First-principles data

MACE-MPA-0 (machine-learned potential) gives a neutral Cu interstitial in 2H delafossite InCuO2 (32-atom cell, chemical potentials of the pure elements) an energy of formation of 1.77 eV.